Simulation summary

formula	system	method	remark	vertical level above valence band of Al0.25Ga0.75N (charge +3 to +2) [eV]	relaxation energy after the vertical transition (charge +3 to +2) [eV]	vertical level above valence band of Al0.25Ga0.75N (charge +2 to +3) [eV]	relaxation energy after the vertical transition (charge +2 to +3) [eV]	mass-weighted displacement ΔQ between the charge states (+3/+2) [amu^½ Å]
nitrogen vacancy (V_N) in the vicinity of the Al₂O₃/Al₀.₂₅Ga₀.₇₅N(0001) interface	Ga-face (0001) Al₀.₂₅Ga₀.₇₅N/Al₂O₃ interface 1, 1.5 Å on the Al₀.₂₅Ga₀.₇₅N side, bonded to 1 Al + 3 Ga	DFT-HSE06	one site in one model; a metastable level; the defect moves or rebonds away from this site; not converged with the cell's size; this method missed its lab check	3.31	1.64	0.18	1.49	5.6